[DFT (r2SCAN)] single-layer CuSbP2S6 with the CuInP2S6 structure, paraelectric reference structure, own optimized lattice constants (remark: not checked against measurements): energy difference from the polar phase = 298.11 meV per 10-atom cell